Crystal & System & Theory & Remark & Result \\
\hline
oxygen vacancy near the a-SiO$_2$/a-InGaZnO$_4$ interface (model 2) & distance from interface 2 into the amorphous InGaZnO$_4$: 0.5 Å & hybrid DFT (HSE06) & one site in one model; a metastable level; the defect moves or rebonds away from this site; this method missed its lab check & thermodynamic transition level ε(+1/0) relative to the valence band maximum of amorphous InGaZnO$_4$ 1.26 eV \\
amorphous oxide with a metal composition of In:Ga:Zn = 1:4:1 & In atom (bonded to 5 O; 3.96 Å from the defect) at an O vacancy holding one H (charge -1; as H on metal; the missing O was bonded to 1 In and 2 Ga; nearest metals In at 1.8 Å, Ga at 1.8 Å, Ga at 2.4 Å, Ga at 3.2 Å and Ga at 3.3 Å) & HSE06 on r²SCAN geometries & such values missed their lab check, which had only other elements; a learned potential made the glass; metals trap two of the electrons, and in HSE06 such forms are almost never as stable as charge +1 & nuclear quadrupole interaction constant C_Q(¹¹⁵In) -155 MHz \\
gas-phase CH$_3$CH$_2$I activation by CoH(PF$_3$)$_3$ through oxidative addition to yield CoH(C$_2$H$_5$)I(PF$_3$)$_3$ & - & transition-state theory with Eckart tunneling on ωB97M-V//ωB97X-D3(BJ) & this method missed its lab check on rates; may be far slower at low pressure; backside and radical paths weren't searched & base-10 logarithm of the high-pressure-limit probability of reaction per collision at 100 °C -13.1; base-10 logarithm of the high-pressure-limit probability of reaction per collision at 200 °C -11.7; base-10 logarithm of the high-pressure-limit probability of reaction per collision at 300 °C -10.7; base-10 logarithm of the high-pressure-limit probability of reaction per collision at 400 °C -10.1 \\
otherwise H-covered GaN(0001), strained by −3.0% in its plane & reaction NH3(g) + CH3* → NH2* + CH4(g) (exchange with a surface group; the molecule's H atom bonds to the surface group's C atom, and the rest of the molecule stays on the surface) at a surface Ga atom, H on three top atoms in four, a neighbouring Ga bears H, 0.99 nm² cell & HSE06-D3(BJ)//r²SCAN+rVV10 & not checked against measurements & E$_{ads}$ before reaction (negative = bound) -1.97 eV; energy change on going from the separated reactants to the separated products -0.82 eV; E$_{rxn}$ with the gaseous product still adsorbed, relative to the separated reactants -0.60 eV \\